Relaxed structures from a DFT study of Cu on Si's site at the threading edge (a-type) dislocation in SiC (P63mc)

They can include metastable forms and reference structures, such as a clean host or a free molecule. Learned potentials proposed many of the starting structures, and made any amorphous part.

The defect in the dipole's cell (C240CuSi239, net moment 1 μB), relaxed in r2SCAN:
480
Lattice="13.9724 -16.1839 0.0157 16.7774 16.1839 -0.0009 0 0 10.0766" pbc="T T T"
Si 19.744 -5.755 0.014
Si 3.004 -3.273 0.006
Si 8.9 -3.328 0.01
Si 11.85 -3.197 0.009
Si 14.894 -3.148 0.008
Si 18.029 -3.056 0.011
Si 24.56 -3.045 0.015
Si 9.945 -0.522 0.007
Si 12.961 -0.446 0.007
Si 16.021 -0.392 0.009
Si 23.333 -0.282 0.027
Si 4.053 2.106 0.011
Si 7.654 2.098 0.023
Si 10.855 2.241 0.004
Si 9.014 4.911 0.002
Si 16.806 13.044 0
Si 4.801 -0.776 0.077
Si 7.106 -0.801 0.111
Si 19.173 -0.264 0.099
C 5.953 -3.476 1.849
C 23.697 -0.162 1.832
C 22.639 2.53 1.842
C 19.728 2.588 1.835
C 14.853 -13.967 1.898
C 13.504 -11.273 1.896
C 16.632 -11.319 1.907
C 10.448 -11.231 1.886
C 9.006 -8.583 1.882
C 12.044 -8.597 1.891
C 15.118 -8.592 1.9
C 18.228 -8.582 1.907
C 21.332 -8.549 1.91
C 7.483 -6.007 1.876
C 10.503 -5.956 1.887
C 13.528 -5.904 1.896
C 16.61 -5.855 1.901
C 19.732 -5.772 1.914
C 22.894 -5.765 1.909
C 8.901 -3.358 1.886
C 3.017 -3.269 1.887
C 11.847 -3.221 1.897
C 14.876 -3.169 1.901
C 21.305 -3.191 1.862
C 17.998 -3.07 1.908
C 24.592 -3.07 1.909
C 7.282 -0.753 1.94
C 4.67 -0.688 1.925
C 1.835 -0.496 1.874
C 10.026 -0.542 1.886
C 12.963 -0.457 1.892
C 15.967 -0.401 1.893
C 26.561 -0.403 1.895
C 29.598 -0.443 1.896
C 4.115 2.091 1.896
C 7.516 2.058 1.905
C 10.784 2.215 1.895
C 13.887 2.295 1.886
C 28.531 2.258 1.888
C 16.861 2.392 1.867
C 25.541 2.357 1.875
C 5.824 4.81 1.893
C 8.982 4.884 1.902
C 12.108 4.973 1.893
C 15.162 5.034 1.884
C 24.213 5.05 1.874
C 18.154 5.111 1.873
C 21.186 5.141 1.879
C 10.471 7.669 1.894
C 13.563 7.698 1.888
C 16.609 7.718 1.882
C 19.649 7.692 1.878
C 22.726 7.653 1.877
C 21.197 10.215 1.874
C 18.173 10.328 1.883
C 12.05 10.389 1.889
C 15.134 10.377 1.886
C 16.812 13.03 1.887
C 13.756 13.063 1.889
C 18.973 -0.164 1.966
Si 13.221 -14.859 2.525
Si 11.931 -12.155 2.522
Si 15.024 -12.186 2.522
Si 10.509 -9.478 2.523
Si 13.568 -9.493 2.525
Si 16.669 -9.503 2.526
Si 19.789 -9.516 2.526
Si 9.002 -6.852 2.523
Si 5.946 -6.816 2.522
Si 12.029 -6.832 2.525
Si 15.089 -6.79 2.526
Si 18.199 -6.738 2.529
Si 21.318 -6.688 2.531
Si 4.445 -4.252 2.515
Si 7.451 -4.293 2.516
Si 10.416 -4.206 2.523
Si 13.404 -4.119 2.526
Si 16.494 -4.045 2.528
Si 26.123 -4.004 2.534
Si 19.678 -3.902 2.545
Si 22.936 -3.92 2.544
Si 5.968 -1.778 2.511
Si 8.718 -1.612 2.523
Si 3.187 -1.509 2.533
Si 11.563 -1.436 2.522
Si 14.546 -1.379 2.519
Si 17.626 -1.274 2.523
Si 24.927 -1.301 2.54
Si 28.014 -1.345 2.529
Si 5.734 0.96 2.468
Si 9.294 1.182 2.506
Si 2.378 1.251 2.504
Si 12.445 1.319 2.515
Si 15.479 1.382 2.513
Si 26.945 1.37 2.522
Si 18.402 1.535 2.502
Si 23.997 1.523 2.521
Si 4.215 3.907 2.5
Si 7.426 3.893 2.501
Si 10.599 4.018 2.512
Si 13.687 4.085 2.515
Si 25.676 4.105 2.519
Si 16.702 4.154 2.512
Si 19.678 4.296 2.522
Si 22.678 4.258 2.526
Si 8.93 6.72 2.516
Si 12.037 6.776 2.517
Si 15.101 6.808 2.518
Si 18.126 6.844 2.519
Si 24.241 6.779 2.521
Si 21.182 6.853 2.522
Si 19.662 9.415 2.521
Si 10.475 9.491 2.517
Si 13.582 9.485 2.518
Si 16.636 9.471 2.52
Si 15.25 12.147 2.518
Si 18.262 12.077 2.521
Si 17.065 14.804 2.515
Si 21.166 1.861 2.612
Cu 20.56 -0.518 3.257
C 5.951 -1.866 4.328
C 13.264 -14.865 4.424
C 11.947 -12.167 4.418
C 15.039 -12.189 4.423
C 10.511 -9.495 4.414
C 13.574 -9.501 4.421
C 16.675 -9.501 4.429
C 19.792 -9.525 4.435
C 9.003 -6.865 4.406
C 5.943 -6.827 4.402
C 12.026 -6.847 4.416
C 15.084 -6.799 4.426
C 18.205 -6.73 4.436
C 21.321 -6.69 4.439
C 4.439 -4.28 4.388
C 7.452 -4.324 4.392
C 10.411 -4.234 4.406
C 13.381 -4.136 4.42
C 16.476 -4.057 4.433
C 26.153 -4.013 4.436
C 22.971 -3.943 4.449
C 8.743 -1.69 4.403
C 3.228 -1.53 4.407
C 11.518 -1.464 4.417
C 14.486 -1.404 4.416
C 28.054 -1.357 4.423
C 17.525 -1.314 4.413
C 24.96 -1.308 4.422
C 5.668 1.048 4.415
C 9.264 1.18 4.423
C 2.413 1.256 4.415
C 12.389 1.307 4.42
C 15.42 1.366 4.416
C 23.993 1.444 4.402
C 26.982 1.352 4.416
C 18.335 1.547 4.401
C 21.162 1.738 4.351
C 4.218 3.918 4.411
C 7.416 3.867 4.415
C 10.583 4.007 4.416
C 13.666 4.071 4.415
C 16.683 4.143 4.411
C 25.675 4.074 4.413
C 22.688 4.238 4.402
C 19.664 4.278 4.4
C 8.923 6.707 4.419
C 12.031 6.765 4.417
C 15.096 6.797 4.412
C 18.12 6.835 4.403
C 21.179 6.842 4.399
C 24.243 6.773 4.405
C 19.659 9.403 4.399
C 10.48 9.482 4.422
C 13.591 9.476 4.416
C 16.642 9.464 4.407
C 15.277 12.138 4.411
C 18.281 12.067 4.401
C 17.112 14.788 4.411
C 19.706 -3.852 4.451
C 21.834 -1.223 4.466
Si 14.881 -13.973 5.046
Si 10.45 -11.254 5.044
Si 13.515 -11.282 5.043
Si 16.638 -11.321 5.04
Si 9.006 -8.594 5.043
Si 12.043 -8.611 5.044
Si 15.117 -8.599 5.044
Si 18.232 -8.582 5.047
Si 21.331 -8.554 5.048
Si 7.479 -6.026 5.042
Si 10.496 -5.974 5.044
Si 13.516 -5.917 5.045
Si 16.602 -5.861 5.048
Si 19.748 -5.748 5.048
Si 5.949 -3.521 5.047
Si 8.89 -3.415 5.049
Si 3.042 -3.284 5.035
Si 11.817 -3.239 5.044
Si 14.842 -3.181 5.044
Si 4.784 -0.705 5.002
Si 12.893 -0.472 5.048
Si 15.879 -0.405 5.049
Si 26.595 -0.417 5.043
Si 23.485 -0.316 4.99
Si 18.798 -0.15 4.998
Si 7.505 2.017 5.039
Si 4.113 2.106 5.022
Si 10.756 2.208 5.04
Si 28.558 2.244 5.045
Si 13.847 2.28 5.043
Si 25.536 2.303 5.044
Si 19.731 2.544 5.038
Si 22.63 2.488 5.033
Si 5.822 4.801 5.031
Si 8.972 4.863 5.028
Si 12.095 4.961 5.035
Si 15.149 5.022 5.039
Si 24.215 5.04 5.043
Si 18.148 5.101 5.041
Si 21.183 5.119 5.032
Si 22.721 7.641 5.04
Si 10.47 7.659 5.035
Si 13.563 7.689 5.037
Si 16.61 7.711 5.038
Si 19.648 7.683 5.038
Si 21.194 10.2 5.04
Si 18.183 10.321 5.036
Si 12.063 10.38 5.038
Si 15.147 10.37 5.037
Si 16.846 13.021 5.036
Si 13.794 13.057 5.035
Si 22.902 -5.77 5.051
Si 17.972 -3.073 5.054
Si 24.637 -3.078 5.054
Si 21.405 -2.963 5.054
Si 7.256 -1.011 5.095
Si 9.956 -0.56 5.065
Si 1.911 -0.505 5.056
Si 29.654 -0.452 5.053
Si 16.816 2.383 5.054
C 14.869 -13.968 6.94
C 13.508 -11.27 6.932
C 16.63 -11.311 6.935
C 10.446 -11.24 6.928
C 9.01 -8.572 6.923
C 12.043 -8.593 6.93
C 15.117 -8.589 6.937
C 18.234 -8.583 6.945
C 21.333 -8.553 6.947
C 7.484 -5.995 6.916
C 10.495 -5.942 6.925
C 13.52 -5.897 6.935
C 16.611 -5.853 6.945
C 19.746 -5.751 6.948
C 5.95 -3.498 6.907
C 3.036 -3.28 6.904
C 8.867 -3.346 6.915
C 11.813 -3.216 6.928
C 14.857 -3.167 6.935
C 5.128 -0.785 6.876
C 6.767 -0.807 6.89
C 2.033 -0.51 6.938
C 9.804 -0.547 6.942
C 12.869 -0.465 6.934
C 15.909 -0.414 6.934
C 26.599 -0.416 6.931
C 29.677 -0.45 6.94
C 18.955 -0.318 6.858
C 23.542 -0.331 6.893
C 4.111 2.111 6.925
C 7.588 2.089 6.936
C 10.799 2.229 6.935
C 13.88 2.291 6.933
C 25.527 2.312 6.926
C 28.547 2.251 6.933
C 16.872 2.357 6.935
C 19.749 2.576 6.901
C 22.64 2.556 6.895
C 5.833 4.793 6.932
C 8.997 4.898 6.924
C 12.113 4.983 6.927
C 15.168 5.03 6.926
C 18.16 5.117 6.918
C 24.215 5.066 6.919
C 21.185 5.177 6.899
C 10.47 7.68 6.93
C 13.567 7.704 6.927
C 16.613 7.726 6.921
C 19.647 7.711 6.913
C 22.726 7.674 6.915
C 21.194 10.224 6.913
C 18.179 10.338 6.916
C 12.05 10.398 6.932
C 15.142 10.386 6.925
C 16.842 13.033 6.919
C 13.773 13.068 6.925
C 22.878 -5.74 6.952
C 17.996 -3.075 6.95
C 24.59 -3.061 6.952
C 21.301 -2.879 6.965
Si 4.575 -2.494 7.546
Si 20.116 0.886 7.544
Si 22.333 0.856 7.539
Si 21.2 3.482 7.546
Si 16.525 -13.113 7.568
Si 13.362 -13.047 7.565
Si 11.996 -10.364 7.563
Si 15.086 -10.391 7.564
Si 18.23 -10.436 7.567
Si 8.972 -10.305 7.564
Si 7.491 -7.709 7.562
Si 10.525 -7.697 7.564
Si 13.569 -7.688 7.564
Si 16.662 -7.674 7.567
Si 19.775 -7.619 7.568
Si 22.876 -7.591 7.572
Si 5.955 -5.181 7.563
Si 8.962 -5.092 7.567
Si 11.968 -5.001 7.564
Si 15.022 -4.966 7.565
Si 18.13 -4.892 7.568
Si 24.483 -4.863 7.571
Si 21.304 -4.785 7.57
Si 7.338 -2.543 7.569
Si 10.244 -2.327 7.565
Si 13.255 -2.255 7.563
Si 16.326 -2.202 7.566
Si 26.248 -2.188 7.568
Si 19.507 -2.07 7.557
Si 23.062 -2.074 7.57
Si 3.754 0.339 7.566
Si 8.087 0.337 7.586
Si 0.56 0.446 7.559
Si 11.233 0.452 7.57
Si 14.295 0.512 7.569
Si 25.158 0.546 7.551
Si 28.209 0.483 7.567
Si 17.308 0.588 7.566
Si 5.842 2.924 7.569
Si 9.129 3.091 7.558
Si 12.283 3.191 7.561
Si 27.082 3.18 7.562
Si 15.324 3.254 7.566
Si 24.139 3.335 7.556
Si 18.257 3.385 7.559
Si 7.391 5.771 7.554
Si 10.523 5.86 7.555
Si 13.617 5.917 7.558
Si 16.643 5.974 7.559
Si 19.661 5.995 7.558
Si 22.719 5.961 7.56
Si 21.189 8.512 7.559
Si 12.02 8.598 7.556
Si 15.096 8.614 7.557
Si 18.141 8.594 7.557
Si 19.725 11.159 7.556
Si 13.629 11.288 7.556
Si 16.7 11.264 7.555
Si 18.419 13.902 7.555
Si 15.376 13.961 7.553
C 8.962 -10.299 9.444
C 7.494 -7.693 9.442
C 5.959 -5.151 9.434
C 8.979 -5.074 9.45
C 4.518 -2.48 9.428
C 7.396 -2.502 9.436
C 3.564 0.367 9.434
C 8.284 0.375 9.443
C 25.043 0.565 9.446
C 20.41 0.883 9.439
C 22.04 0.867 9.435
C 27.049 3.196 9.446
C 15.369 3.271 9.447
C 24.109 3.339 9.425
C 18.297 3.39 9.424
C 21.205 3.532 9.412
C 16.656 5.98 9.443
C 19.665 6.013 9.437
C 22.723 5.979 9.437
C 21.194 8.525 9.44
C 15.095 8.622 9.449
C 18.138 8.602 9.444
C 19.711 11.165 9.445
C 16.683 11.274 9.449
C 18.369 13.913 9.446
C 15.327 13.97 9.449
C 14.434 -15.725 9.458
C 16.496 -13.104 9.471
C 13.326 -13.036 9.46
C 11.985 -10.354 9.455
C 15.077 -10.383 9.465
C 18.231 -10.438 9.473
C 10.528 -7.688 9.451
C 13.572 -7.677 9.461
C 16.667 -7.668 9.468
C 19.774 -7.611 9.474
C 22.876 -7.587 9.475
C 11.984 -4.984 9.458
C 15.041 -4.952 9.463
C 18.144 -4.88 9.471
C 24.468 -4.854 9.472
C 21.304 -4.79 9.473
C 10.295 -2.303 9.454
C 13.307 -2.238 9.46
C 16.379 -2.187 9.467
C 26.199 -2.181 9.469
C 19.564 -2.057 9.49
C 23.006 -2.075 9.489
C 11.344 0.475 9.451
C 14.392 0.53 9.457
C 28.129 0.494 9.458
C 17.46 0.596 9.458
C 5.847 2.883 9.467
C 9.163 3.107 9.465
C 12.325 3.208 9.457
C 7.392 5.772 9.461
C 10.535 5.871 9.459
C 13.631 5.929 9.452
C 12.018 8.606 9.455
C 13.611 11.297 9.452
Si 14.82 -13.962 10.085
Si 13.49 -11.262 10.083
Si 16.615 -11.307 10.087
Si 10.43 -11.228 10.079
Si 9.003 -8.564 10.081
Si 12.04 -8.584 10.082
Si 15.114 -8.581 10.084
Si 18.232 -8.58 10.085
Si 21.333 -8.547 10.088
Si 7.484 -5.973 10.081
Si 10.504 -5.933 10.082
Si 13.532 -5.884 10.083
Si 16.621 -5.842 10.084
Si 22.878 -5.74 10.089
Si 5.95 -3.435 10.064
Si 21.293 -2.908 10.087
Si 1.903 -0.498 10.068
Si 26.502 -0.398 10.085
Si 29.595 -0.439 10.086
Si 13.939 2.306 10.077
Si 25.479 2.33 10.071
Si 28.499 2.26 10.08
Si 16.938 2.374 10.068
Si 22.581 2.546 10.055
Si 19.82 2.568 10.053
Si 5.833 4.791 10.071
Si 12.134 4.995 10.076
Si 15.189 5.043 10.075
Si 18.185 5.119 10.073
Si 24.197 5.065 10.074
Si 21.19 5.195 10.082
Si 10.477 7.687 10.074
Si 13.571 7.714 10.075
Si 16.617 7.73 10.076
Si 19.651 7.724 10.079
Si 22.73 7.686 10.078
Si 21.199 10.244 10.078
Si 18.169 10.342 10.077
Si 12.04 10.408 10.073
Si 15.131 10.394 10.075
Si 13.738 13.08 10.074

The defect in the dipole's cell (C240CuSi239, charge +1), relaxed in r2SCAN:
480
Lattice="13.9724 -16.1839 0.0157 16.7774 16.1839 -0.0009 0 0 10.0766" pbc="T T T"
Si 19.743 -5.744 0.012
Si 3.004 -3.273 0.006
Si 8.898 -3.33 0.009
Si 11.846 -3.199 0.008
Si 21.293 -2.886 0.031
Si 9.942 -0.522 0.007
Si 12.956 -0.447 0.007
Si 16.015 -0.392 0.012
Si 26.5 -0.401 0.012
Si 23.323 -0.283 0.049
Si 4.052 2.109 0.011
Si 7.651 2.101 0.024
Si 10.85 2.245 0.004
Si 9.011 4.918 0.002
Si 16.808 13.044 0
Si 4.802 -0.775 0.077
Si 7.107 -0.801 0.11
Si 19.162 -0.266 0.059
C 5.953 -3.476 1.849
C 14.851 -13.966 1.899
C 13.502 -11.273 1.897
C 16.632 -11.314 1.908
C 10.441 -11.239 1.887
C 9 -8.592 1.883
C 12.041 -8.601 1.892
C 15.117 -8.59 1.9
C 18.23 -8.571 1.907
C 21.331 -8.537 1.91
C 7.481 -6.011 1.876
C 10.5 -5.961 1.887
C 13.527 -5.904 1.895
C 16.611 -5.849 1.899
C 19.739 -5.748 1.912
C 22.886 -5.738 1.907
C 8.901 -3.362 1.885
C 3.017 -3.269 1.887
C 11.847 -3.223 1.896
C 14.879 -3.167 1.899
C 18.004 -3.069 1.903
C 24.588 -3.058 1.905
C 21.302 -3.004 1.923
C 7.287 -0.755 1.938
C 4.671 -0.686 1.926
C 1.834 -0.495 1.875
C 10.03 -0.542 1.887
C 12.972 -0.456 1.893
C 15.992 -0.398 1.9
C 26.533 -0.404 1.898
C 29.59 -0.443 1.897
C 19.009 -0.173 1.907
C 23.504 -0.208 1.917
C 4.113 2.095 1.897
C 7.513 2.061 1.905
C 10.782 2.217 1.895
C 13.888 2.297 1.887
C 25.527 2.34 1.877
C 28.527 2.255 1.89
C 16.87 2.385 1.872
C 19.765 2.543 1.856
C 22.614 2.503 1.854
C 5.823 4.817 1.894
C 8.981 4.892 1.902
C 12.106 4.979 1.893
C 15.165 5.032 1.885
C 24.201 5.033 1.877
C 18.169 5.092 1.877
C 21.185 5.13 1.877
C 22.723 7.645 1.877
C 10.467 7.683 1.894
C 13.563 7.701 1.888
C 16.614 7.71 1.883
C 19.651 7.686 1.878
C 21.197 10.211 1.874
C 18.174 10.326 1.882
C 12.048 10.397 1.888
C 15.135 10.376 1.885
C 16.812 13.029 1.886
C 13.754 13.065 1.888
Si 13.22 -14.859 2.525
Si 11.929 -12.157 2.523
Si 15.023 -12.184 2.523
Si 10.505 -9.484 2.523
Si 13.566 -9.493 2.526
Si 16.669 -9.497 2.526
Si 19.789 -9.509 2.526
Si 8.998 -6.858 2.523
Si 5.945 -6.822 2.521
Si 12.027 -6.835 2.524
Si 15.088 -6.789 2.525
Si 18.203 -6.725 2.526
Si 21.318 -6.674 2.526
Si 4.445 -4.254 2.515
Si 7.45 -4.295 2.515
Si 10.415 -4.21 2.522
Si 13.403 -4.12 2.524
Si 16.495 -4.044 2.524
Si 26.12 -3.994 2.53
Si 19.703 -3.872 2.527
Si 22.916 -3.883 2.526
Si 5.971 -1.777 2.511
Si 8.721 -1.616 2.522
Si 3.187 -1.509 2.533
Si 11.566 -1.438 2.521
Si 14.558 -1.381 2.515
Si 17.677 -1.282 2.505
Si 24.888 -1.284 2.532
Si 28.001 -1.344 2.529
Cu 21.458 -0.9 2.488
Si 5.725 0.966 2.47
Si 9.289 1.182 2.506
Si 2.377 1.253 2.505
Si 12.441 1.321 2.514
Si 15.478 1.384 2.511
Si 26.942 1.366 2.522
Si 18.417 1.515 2.485
Si 23.979 1.5 2.511
Si 21.177 1.608 2.538
Si 4.214 3.912 2.501
Si 7.424 3.897 2.501
Si 10.595 4.023 2.512
Si 13.684 4.091 2.515
Si 25.668 4.093 2.518
Si 16.706 4.153 2.511
Si 22.663 4.227 2.515
Si 19.697 4.26 2.513
Si 8.928 6.729 2.516
Si 12.033 6.785 2.517
Si 15.101 6.809 2.518
Si 18.133 6.832 2.518
Si 21.181 6.844 2.521
Si 24.235 6.766 2.519
Si 19.663 9.411 2.52
Si 10.469 9.51 2.514
Si 13.581 9.49 2.517
Si 16.638 9.468 2.519
Si 15.251 12.148 2.517
Si 18.263 12.076 2.52
Si 17.061 14.803 2.515
C 5.952 -1.867 4.328
C 13.267 -14.865 4.425
C 11.948 -12.167 4.419
C 15.04 -12.187 4.423
C 10.509 -9.498 4.414
C 13.573 -9.5 4.421
C 16.676 -9.496 4.429
C 19.792 -9.518 4.435
C 8.998 -6.873 4.405
C 5.94 -6.835 4.401
C 12.024 -6.849 4.416
C 15.085 -6.796 4.425
C 18.208 -6.719 4.435
C 21.32 -6.676 4.436
C 4.439 -4.284 4.387
C 7.45 -4.328 4.391
C 10.41 -4.238 4.405
C 13.382 -4.136 4.419
C 16.479 -4.053 4.43
C 26.152 -4.007 4.433
C 22.958 -3.895 4.439
C 19.707 -3.835 4.442
C 8.745 -1.694 4.402
C 3.23 -1.531 4.407
C 11.519 -1.467 4.415
C 14.489 -1.408 4.412
C 28.061 -1.358 4.423
C 17.57 -1.332 4.395
C 24.987 -1.304 4.418
C 21.946 -1.188 4.37
C 5.667 1.052 4.416
C 9.262 1.18 4.423
C 2.414 1.257 4.416
C 12.385 1.309 4.42
C 15.412 1.376 4.416
C 24.012 1.448 4.405
C 26.989 1.351 4.418
C 18.323 1.542 4.403
C 21.171 1.685 4.362
C 4.218 3.923 4.411
C 7.414 3.872 4.416
C 10.58 4.011 4.416
C 13.661 4.077 4.416
C 16.681 4.146 4.41
C 25.676 4.07 4.414
C 19.679 4.24 4.395
C 22.671 4.207 4.396
C 8.921 6.716 4.419
C 12.026 6.775 4.417
C 15.095 6.799 4.412
C 18.128 6.819 4.403
C 21.177 6.827 4.399
C 24.234 6.755 4.405
C 19.66 9.396 4.398
C 10.472 9.504 4.42
C 13.589 9.48 4.415
C 16.644 9.457 4.407
C 15.278 12.135 4.41
C 18.282 12.064 4.4
C 17.115 14.787 4.41
Si 14.884 -13.971 5.047
Si 10.452 -11.254 5.045
Si 13.516 -11.282 5.044
Si 16.638 -11.317 5.041
Si 9.001 -8.603 5.043
Si 12.042 -8.613 5.044
Si 15.116 -8.598 5.044
Si 18.233 -8.577 5.046
Si 21.33 -8.548 5.048
Si 7.476 -6.031 5.042
Si 10.493 -5.98 5.044
Si 13.514 -5.918 5.044
Si 16.6 -5.861 5.047
Si 19.75 -5.744 5.046
Si 5.948 -3.523 5.046
Si 8.889 -3.419 5.048
Si 3.043 -3.285 5.034
Si 11.814 -3.243 5.043
Si 14.842 -3.186 5.045
Si 21.374 -2.938 5.036
Si 4.785 -0.705 5.002
Si 12.883 -0.468 5.049
Si 26.614 -0.414 5.045
Si 23.558 -0.29 5
Si 7.498 2.019 5.039
Si 4.113 2.109 5.023
Si 10.747 2.212 5.04
Si 28.564 2.244 5.047
Si 13.832 2.29 5.045
Si 25.552 2.306 5.05
Si 5.821 4.805 5.031
Si 8.968 4.869 5.028
Si 12.088 4.969 5.036
Si 15.143 5.029 5.04
Si 24.212 5.022 5.043
Si 18.154 5.086 5.042
Si 21.183 5.107 5.035
Si 22.719 7.633 5.04
Si 10.463 7.671 5.034
Si 13.561 7.694 5.037
Si 16.614 7.705 5.038
Si 19.65 7.677 5.038
Si 21.194 10.197 5.039
Si 18.185 10.319 5.036
Si 12.063 10.388 5.037
Si 15.149 10.368 5.037
Si 16.848 13.02 5.036
Si 13.798 13.058 5.034
Si 22.891 -5.75 5.051
Si 17.979 -3.089 5.053
Si 24.645 -3.067 5.053
Si 7.258 -1.015 5.096
Si 9.952 -0.559 5.065
Si 1.913 -0.505 5.057
Si 29.66 -0.452 5.053
Si 15.837 -0.382 5.054
Si 18.582 -0.088 5.141
Si 16.795 2.402 5.057
Si 19.726 2.519 5.061
Si 22.651 2.472 5.053
C 14.87 -13.966 6.941
C 13.507 -11.269 6.933
C 16.63 -11.307 6.936
C 10.444 -11.243 6.929
C 9.005 -8.578 6.922
C 12.04 -8.594 6.93
C 15.116 -8.587 6.937
C 18.234 -8.575 6.945
C 21.332 -8.543 6.946
C 7.482 -5.999 6.916
C 10.492 -5.945 6.925
C 13.518 -5.897 6.934
C 16.609 -5.85 6.943
C 19.746 -5.738 6.947
C 5.949 -3.499 6.907
C 3.037 -3.281 6.904
C 8.866 -3.349 6.914
C 11.81 -3.218 6.927
C 14.855 -3.165 6.934
C 17.994 -3.073 6.946
C 24.591 -3.054 6.949
C 21.298 -2.84 6.945
C 5.128 -0.784 6.876
C 6.767 -0.807 6.89
C 2.035 -0.509 6.938
C 9.801 -0.546 6.942
C 12.863 -0.465 6.934
C 29.679 -0.45 6.94
C 15.9 -0.409 6.932
C 26.601 -0.415 6.935
C 18.932 -0.312 6.901
C 23.545 -0.33 6.894
C 4.111 2.114 6.926
C 7.585 2.092 6.937
C 10.795 2.232 6.935
C 13.874 2.296 6.935
C 25.528 2.309 6.933
C 28.548 2.25 6.935
C 16.865 2.367 6.936
C 22.637 2.547 6.903
C 19.745 2.571 6.907
C 5.832 4.799 6.933
C 8.995 4.905 6.924
C 12.109 4.989 6.928
C 15.165 5.034 6.927
C 18.163 5.111 6.917
C 24.21 5.056 6.919
C 21.184 5.169 6.9
C 10.467 7.691 6.93
C 13.566 7.708 6.927
C 16.615 7.723 6.92
C 19.647 7.707 6.913
C 22.723 7.669 6.914
C 21.194 10.221 6.912
C 18.18 10.335 6.915
C 12.049 10.403 6.93
C 15.144 10.385 6.924
C 16.844 13.032 6.919
C 13.775 13.069 6.923
C 22.874 -5.722 6.95
Si 4.575 -2.493 7.546
Si 22.334 0.849 7.544
Si 16.525 -13.11 7.569
Si 13.363 -13.046 7.567
Si 11.995 -10.365 7.564
Si 15.085 -10.39 7.565
Si 18.229 -10.432 7.567
Si 8.97 -10.31 7.564
Si 7.489 -7.712 7.562
Si 10.522 -7.701 7.564
Si 13.567 -7.689 7.564
Si 16.659 -7.673 7.566
Si 19.774 -7.613 7.568
Si 22.873 -7.582 7.572
Si 5.954 -5.182 7.563
Si 8.959 -5.094 7.567
Si 11.963 -5.004 7.563
Si 15.018 -4.968 7.565
Si 18.125 -4.892 7.567
Si 24.486 -4.856 7.57
Si 21.303 -4.771 7.567
Si 7.337 -2.544 7.569
Si 10.24 -2.328 7.565
Si 13.248 -2.257 7.563
Si 16.32 -2.204 7.566
Si 26.255 -2.187 7.569
Si 19.501 -2.078 7.561
Si 23.069 -2.068 7.571
Si 3.755 0.341 7.567
Si 8.083 0.339 7.587
Si 0.562 0.447 7.56
Si 11.225 0.455 7.571
Si 14.277 0.519 7.573
Si 25.166 0.546 7.563
Si 28.214 0.484 7.57
Si 17.265 0.613 7.594
Si 20.114 0.893 7.553
Si 5.84 2.928 7.57
Si 9.123 3.096 7.559
Si 12.274 3.198 7.563
Si 27.085 3.18 7.567
Si 15.313 3.264 7.57
Si 24.141 3.331 7.564
Si 18.255 3.389 7.568
Si 21.2 3.481 7.554
Si 7.388 5.777 7.554
Si 10.519 5.868 7.556
Si 13.613 5.923 7.559
Si 16.644 5.975 7.56
Si 19.662 5.995 7.56
Si 22.719 5.958 7.561
Si 21.189 8.511 7.559
Si 12.019 8.603 7.556
Si 15.098 8.615 7.557
Si 18.142 8.594 7.557
Si 19.725 11.159 7.556
Si 13.632 11.289 7.555
Si 16.702 11.264 7.555
Si 18.421 13.902 7.555
Si 15.379 13.961 7.553
C 8.957 -10.305 9.445
C 7.492 -7.696 9.442
C 5.958 -5.152 9.434
C 8.977 -5.076 9.449
C 4.518 -2.479 9.428
C 7.395 -2.502 9.435
C 3.564 0.369 9.435
C 8.283 0.378 9.443
C 20.406 0.885 9.428
C 22.036 0.861 9.431
C 27.045 3.192 9.45
C 24.104 3.332 9.431
C 18.3 3.385 9.432
C 21.203 3.525 9.417
C 16.66 5.976 9.445
C 19.666 6.009 9.437
C 22.721 5.974 9.437
C 21.194 8.522 9.44
C 15.097 8.621 9.449
C 18.139 8.6 9.444
C 19.712 11.165 9.445
C 16.685 11.273 9.449
C 18.369 13.913 9.446
C 15.328 13.97 9.449
C 14.433 -15.724 9.459
C 16.495 -13.1 9.472
C 13.324 -13.036 9.461
C 11.982 -10.356 9.456
C 15.075 -10.381 9.466
C 18.23 -10.431 9.473
C 10.524 -7.692 9.451
C 13.569 -7.677 9.461
C 16.664 -7.664 9.468
C 19.773 -7.6 9.473
C 22.874 -7.574 9.474
C 11.981 -4.985 9.458
C 15.037 -4.95 9.462
C 18.14 -4.875 9.468
C 21.302 -4.765 9.477
C 24.469 -4.848 9.47
C 10.294 -2.303 9.454
C 13.304 -2.237 9.459
C 16.376 -2.183 9.464
C 26.201 -2.18 9.468
C 19.558 -2.056 9.478
C 23.006 -2.069 9.485
C 11.342 0.477 9.452
C 14.389 0.531 9.46
C 28.125 0.493 9.461
C 17.445 0.604 9.459
C 25.03 0.558 9.462
C 5.846 2.888 9.467
C 9.161 3.112 9.466
C 12.322 3.212 9.459
C 15.366 3.273 9.45
C 7.391 5.781 9.461
C 10.533 5.879 9.46
C 13.631 5.931 9.453
C 12.018 8.611 9.455
C 13.614 11.297 9.451
Si 14.819 -13.961 10.086
Si 13.488 -11.262 10.084
Si 16.614 -11.303 10.087
Si 10.427 -11.231 10.081
Si 8.999 -8.568 10.081
Si 12.036 -8.586 10.082
Si 15.111 -8.58 10.084
Si 18.231 -8.574 10.085
Si 21.332 -8.538 10.088
Si 7.482 -5.975 10.081
Si 10.5 -5.937 10.082
Si 13.528 -5.886 10.082
Si 16.617 -5.841 10.082
Si 22.878 -5.727 10.087
Si 5.95 -3.435 10.064
Si 14.889 -3.15 10.082
Si 18.025 -3.057 10.082
Si 24.563 -3.041 10.088
Si 1.903 -0.497 10.068
Si 29.595 -0.44 10.087
Si 13.933 2.31 10.079
Si 25.477 2.326 10.077
Si 28.498 2.259 10.082
Si 16.932 2.38 10.073
Si 22.579 2.54 10.066
Si 19.822 2.562 10.065
Si 5.832 4.797 10.071
Si 12.131 5.001 10.077
Si 15.187 5.047 10.076
Si 18.188 5.117 10.077
Si 24.194 5.059 10.077
Si 21.19 5.192 10.082
Si 10.475 7.697 10.074
Si 13.571 7.718 10.075
Si 16.62 7.729 10.076
Si 19.652 7.723 10.078
Si 22.728 7.683 10.078
Si 21.199 10.243 10.078
Si 18.17 10.342 10.077
Si 12.042 10.413 10.072
Si 15.133 10.394 10.074
Si 13.741 13.08 10.073
